Calculated properties

- zinc-blende gallium arsenide, complex of a gallium-on-arsenic antisite and an arsenic-site vacancy, global-minimum configuration found for each charge state: DD-r2SCAN transition level above valence band (0/-1) 0.51 eV, pressure coefficient of the transition level's height above the valence band (0/-1) 13 meV/GPa, pressure coefficient of the transition level's depth below the conduction band (0/-1) 101 meV/GPa
- ordered Mg₀.₂₅Zn₀.₇₅Se (P4̄3m, no. 215), carbon on the selenium site, ordered phase of the alloy: r2SCAN with HSE06 band edges (remark: a charge may not be stable; the host's gap may be too narrow) transition level above valence band (+3/+1) 0.14 eV, transition level below conduction band (+3/+1) 2.50 eV
- MgAl2O4 spinel (Fd-3m), Bi on Al's site: r2SCAN with HSE06 band edges (remark: spin-orbit coupling matters here, and is left out; the host's gap may be too narrow) transition level above valence band (+1/0) 2.70 eV, transition level below conduction band (+1/0) 4.48 eV
- c-silicon, complex of a substitutional boron impurity and a substitutional selenium impurity, spin-polarized, total moment 0 μB at charge state +1 and 1 μB at charge state 0: HSE06 transition level above valence band (+1/0) 0.87 eV, transition level below conduction band (+1/0) 0.27 eV
- alpha-quartz SiO2 (P3221), Al on Si's site next to interstitial F, net spin 0 μB at charge 0 and 1 μB at charge -1: DD-r2SCAN (remark: the same atoms are lower as another defect) transition level above valence band (0/-1) 3.83 eV, transition level below conduction band (0/-1) 6.75 eV
- an extra Mo atom in amorphous SrTiO3, mean over cells' lowest sites: DD-PBE0 on r2SCAN geometries (remark: not checked against measurements; a learned potential made the glass; charge or spin leaves the guest in some cells) transition level above valence band (+3/+2) 4.01 eV, transition level above valence band (+2/+1) 4.15 eV
- C-type yttrium oxide, cobalt on the yttrium site, Y site, CN = 6 (O), d_avg = 2.28 Å, M = 4 μB (q = 0), 3 μB (q = -1): r2SCAN (remark: this method missed its lab check) transition level above valence band (0/-1) 1.77 eV, transition level below conduction band (0/-1) 2.90 eV
- alpha-alumina, complex of gallium on the aluminum site and a hydrogen interstitial defect, M_tot = 0 μ_B at q = +1, M_tot = 1 μ_B at q = 0, metastable state at q = 0: HSE06 (remark: one charge is never the lowest (negative U)) transition level above valence band (+1/0) 6.92 eV, transition level below conduction band (+1/0) 1.19 eV
- InAlP2 (P-4m2), interstitial B: DD-RSH-CAM (remark: a lower state may be missing; this method missed its lab check) transition level above valence band (+3/+1) 0.55 eV, transition level below conduction band (+3/+1) 1.83 eV
- Al₇BN₈ (Cm, no. 8), tantalum interstitial defect, ordered phase of the alloy: DD-RSH-CAM (remark: a lower state may be missing; the guest may have taken a host atom's site; spin-orbit coupling matters here, and is left out; less sure for a partly filled d or f shell; an unsure finite-size correction; this method missed its lab check) transition level above valence band (+5/+3) 1.30 eV, transition level below conduction band (+5/+3) 4.60 eV
- wurtzite aluminum nitride, complex of calcium on the aluminum site and zirconium on the aluminum site, global-minimum configuration found for each charge state: DD-r2SCAN (remark: not checked against measurements) transition level above valence band (0/-1) 5.62 eV, pressure coefficient of the transition level's height above the valence band (0/-1) 10 meV/GPa, pressure coefficient of the transition level's depth below the conduction band (0/-1) 34 meV/GPa
- trigonal lithium niobate, palladium on the niobium site: r2SCAN with HSE06 band edges (remark: less sure for a partly filled d or f shell; a charge may not be stable; the host's gap is unsure) transition level above valence band (+2/+1) 1.23 eV, transition level below conduction band (+2/+1) 3.80 eV, transition level above valence band (-1/-2) 3.16 eV, transition level below conduction band (-1/-2) 1.87 eV, transition level above valence band (-2/-3) 3.30 eV, transition level below conduction band (-2/-3) 1.73 eV
- beta-silicon nitride, complex of magnesium on the silicon site and a silicon-on-nitrogen antisite, global-minimum configuration found for each charge state: r2SCAN (remark: not checked against measurements) transition level above valence band (+1/0) 2.40 eV, pressure coefficient of the transition level's height above the valence band (+1/0) 26 meV/GPa, pressure coefficient of the transition level's depth below the conduction band (+1/0) -11 meV/GPa
- monoclinic hafnium oxide (P2₁/c, no. 14), tungsten on the hafnium site: G₀W₀@r2SCAN + r2SCAN relaxation energies (remark: spin-orbit coupling matters here, and is left out; less sure for a partly filled d or f shell; a charge may not be stable; the host's gap may be too narrow; not converged with the cell's size; not checked against measurements) transition level above valence band (-3/-4) 5.69 eV
- GaAlSb2 (P-4m2), Zr on Ga's site, an ordered alloy: r2SCAN+rVV10 with HSE06 band edges (remark: spin-orbit coupling matters here, and is left out; less sure for a partly filled d or f shell; this method missed its lab check) transition level above valence band (+1/0) 0.66 eV, transition level below conduction band (+1/0) 0.44 eV
- added Ir atom in a-AlN, energetically preferred site of each cell, arithmetic mean over cells: r2SCAN (remark: not checked against measurements; a learned potential made the glass; charge or spin leaves the guest in some cells) transition level above valence band (+2/+1) 0.20 eV
- ordered Mg₀.₅Zn₀.₅Se (P4̄m2, no. 115), phosphorus interstitial defect, ordered phase of the alloy: G₀W₀@r2SCAN + r2SCAN+rVV10 relaxation energies (remark: a lower state may be missing; the host's gap may be too narrow; not converged with the cell's size; not checked against measurements) transition level above valence band (+1/0) 1.85 eV, transition level above valence band (0/-1) 2.05 eV
- 4H-silicon carbide (P6₃mc, no. 186), complex of titanium on the silicon site and a silicon-site vacancy, first defect on the hexagonal (h) and second on the cubic (k) Si site, net magnetic moment 3 μB when the charge is -1 and 2 μB when it is -2: HISS (remark: the same atoms are lower as another defect; the spin is unsure; this method missed its lab check) transition level above valence band (-1/-2) 2.52 eV, transition level below conduction band (-1/-2) 1.16 eV
- BN (F-43m), Cr on B's site, net spin 4 μB at charge -1 and 5 μB at charge -2: HSE06 transition level above valence band (-1/-2) 5.68 eV, transition level below conduction band (-1/-2) 0.11 eV
- C (Fd-3m), S on C's site next to a vacancy of C, in its lowest form at each charge: r2SCAN transition level above valence band (-1/-2) 4.02 eV, pressure coefficient of the transition level's height above the valence band (-1/-2) 10 meV/GPa, pressure coefficient of the transition level's depth below the conduction band (-1/-2) -5 meV/GPa
- rock-salt lead sulfide, arsenic interstitial defect: r2SCAN+rVV10 with HSE06 band edges (remark: a lower state may be missing; the guest may have taken a host atom's site; spin-orbit coupling matters here, and is left out; a charge may not be stable; this method missed its lab check) transition level above valence band (+3/+1) 0.28 eV, transition level below conduction band (+3/+1) 0.53 eV
- Co_Hf defect in a free-standing 1T-HfSe₂ monolayer: HSE06 (remark: such values missed their lab check) transition level above valence band (-1/-2) 0.69 eV, transition level below conduction band (-1/-2) 0.68 eV, transition level relative to the vacuum level (-1/-2) -5.45 eV
- argutite (germanium dioxide), osmium on the germanium site, spin-polarized, total moment 3 μB at charge state +1 and 2 μB at charge state 0: HISS (remark: the spin is unsure; this method missed its lab check) transition level above valence band (+1/0) 2.19 eV, transition level below conduction band (+1/0) 2.85 eV
- rhombohedral YOF (R-3m), Ni on Y's site: r2SCAN with HSE06 band edges (remark: less sure for a partly filled d or f shell; the host's gap may be too narrow; this method missed its lab check) transition level above valence band (0/-1) 2.37 eV, transition level below conduction band (0/-1) 4.27 eV, transition level above valence band (-1/-2) 4.50 eV, transition level below conduction band (-1/-2) 2.14 eV